Task: estimate the SOGGA result for ZnCaAsI (R-3m) ([1-100]–[0001] shear strain: +5.4%).
Answer: mean electron effective mass 0.13 electron masses

Task: estimate the PBEsol result for Ca2TeF2 (P-3m1).
Answer: formation energy -2.93 eV per atom